compound & system & theory & remark & ground-state IAO charge of Si [e] \\
\hline
polar-oriented GaN with SiO2 overlayers & Si atom (bonded to 3 O at 1.58 to 1.60 Å and 1 F at 1.68 Å; bonded to the added F; 2.0 Å into the amorphous SiO2 from the interface at the Ga face (0001) of GaN) at an O vacancy with added F (charge 0; spin moment 1 μB; 1.0 Å into the amorphous SiO2 from the interface at the Ga face (0001) of GaN) in a stack & HSE06 & one small model of the interface & 1.85 \\
nitrided SiO2 on 4H-SiC(11-20) & Si atom (bonded to 1 H at 1.48 Å, 1 N at 1.81 Å and 2 C at 1.82 to 1.92 Å; 5.7 Å from the defect's centre; 0.7 Å into the 4H-SiC from the interface) at interstitial H (charge -1; 2.4 Å into the amorphous SiO2 from the interface) in a stack & HSE06 & one small model of the interface & 1.03 \\
SiO2 on Si0.75Ge0.25(110) biaxially strained to the Si lattice constant & Si atom (bonded to 1 F at 1.60 Å and 3 Si at 2.34 to 2.36 Å; bonded to the added F; 0.8 Å into the Si0.75Ge0.25 from the interface) at a Si dangling bond (backed by three Si, a centre of the Pb family) with added F (charge 0; 0.1 Å into the Si0.75Ge0.25 from the interface) in a stack & HSE06 & one small model of the interface & 0.54 \\
HfO2 on Si(001) with an interfacial SiO2 layer & Si atom (bonded to 4 O at 1.55 to 1.75 Å; 2.7 Å from the defect's centre; 1.1 Å into the amorphous SiO2 from the SiO2/HfO2 interface nearest the channel's upper face) at an O vacancy (charge +2; 0.1 Å into the amorphous HfO2 from the SiO2/HfO2 interface nearest the channel's upper face) in a stack & HSE06 & one small model of the interface; includes a wider rearrangement of the stack; atoms move off their sites & 1.77 \\
HfO2-on-silicon system with (001) substrate orientation & Si atom (bonded to 1 O at 1.72 Å and 2 Si at 2.40 to 2.42 Å; 2.1 Å from the defect's centre; 0.3 Å into the Si from the interface) at an O vacancy with added 2 H (charge +2; 1.4 Å into the amorphous HfO2 from the interface) in a stack & HSE06 & one small model of the interface; the passivant doesn't stay bonded at the defect & 0.43 \\
SiO2-on-silicon system with (111) substrate orientation & Si atom (bonded to 4 Si at 2.36 to 2.53 Å; 4.2 Å from the defect's centre; 7.1 Å into the Si from the interface) at interstitial H (charge -1; 8.5 Å into the Si from the interface) in a stack & HSE06 & one small model of the interface & -0.12 \\